Computed values

Calculations on V8O15F (space group Pmm2) (gap: HSE06, wavelength: 365, period: 100, width: 30, height: 150) with Meep, on r2SCAN+U yield a WGP ER (λ = 365 nm) of 14.3 dB and a transmission of the wire grid at 365 nm of 75 %.
Calculations on orthorhombic Ti3InO (space group Cmcm) with r²SCAN yield a calculated band gap of 0.0 eV.
With r²SCAN, we obtain for rhombohedral CoRu3Sb9Te3 (space group R3) a theoretical density of 7.65 g/cm^3, a formation energy ΔE_cp relative to the most competing phases of 9 meV atom⁻¹ and a cohesive energy of 3.60 eV atom⁻¹.
With r²SCAN, we obtain for trigonal NaF3 (space group P-3c1) a net magnetization of 0.0 μB/atom.
With r2SCAN+rVV10, we obtain for cubic CsRu(CN)3 (space group Fm-3m) an enthalpy of formation of -0.3 eV atom⁻¹.
With Boltzmann equation in r2SCAN+rVV10, we obtain for orthorhombic ZrSnTe3 (space group Pnma) an off-diagonal share of the lattice thermal conductivity at 300 K from r2SCAN Boltzmann transport of 8.05 %, a highest-to-lowest directional ratio of lattice thermal conductivity κ_l at 300 K obtained by solving the BTE with r2SCAN force constants of 4.79, a worst-direction phonon thermal conductivity k_ph at 300 K (Boltzmann transport, r2SCAN) of 0.46 W/(m·K), a ⟨Γ/ω⟩ (phonon BTE, r2SCAN, 300 K) of 2.60 % and a mean κ_lat at T = 300 K obtained by solving the phonon Boltzmann equation with r2SCAN force constants of 1.05 W/(m·K).
With r²SCAN, we obtain for the (113) face of tetragonal LiNiPdSb (space group P4/nmm) (no spin) a specific surface energy of 0.9 J m⁻².
Calculations on monoclinic Li3Mn3Sb2 (space group Cm) with r²SCAN yield an enthalpy of formation of -0.3 eV atom⁻¹.